First-principles data

ωB97M-V/SMD//B3LYP-D4 predicts that the transition state in the aqueous cleavage of the As-O bond of As(OH)2-OAs(OH)2 (a cluster model of the native oxide of a III-V compound of As) by H2O2 (keeping its O-O bond) (3 further explicit waters, etchant at 1 mol/L, direct path with no adduct; at this point: As-O forms, As-O breaks and H transfer) has a Wiberg index of the scissile As–O bond to the leaving group of 0.08, an IAO-derived charge of the arsenic center of 1.34 e, an IAO charge on the leaving O of -0.83 e and a Wiberg index for the partially formed As-O bond of 0.41.